Computed values

When the Cu interstitial (Cu_{i}) in Al3O3N (space group R-3m) is calculated with DFT-r2SCAN, the ΔM_tot of the cell on adding one Cu atom is 1 μ_B.
We ran DFT-r2SCAN on the Cu interstitial (Cu_{i}) in Ni2Pd (space group I4/mmm) and found that its ΔM_tot of the cell on adding one Cu atom is 0.60 μ_B.
When interstitial Cu in AgIn3P2Te2 (space group P-4m2) is calculated with r2SCAN+rVV10, the ΔM_tot of the cell on adding one Cu atom is 0.00 μ_B.
We ran r2SCAN+rVV10 on the Cu interstitial (Cu_{i}) in MgZn2Te3 (space group Cc) and found that its ΔM_tot of the cell on adding one Cu atom is 0.00 μ_B.
We ran r2SCAN+rVV10 on interstitial Cu in Zn3Te2Se (space group Cc) and found that its ΔM_tot of the cell on adding one Cu atom is 0.00 μ_B.
We ran r2SCAN+rVV10 on the Cu interstitial (Cu_{i}) in In2Se2S (space group I41md) and found that its ΔM_tot of the cell on adding one Cu atom is 0.00 μ_B.
We ran DFT-r2SCAN on the Cu interstitial (Cu_{i}) in CoNi2 (space group Immm) and found that its ΔM_tot of the cell on adding one Cu atom is 0.41 μ_B.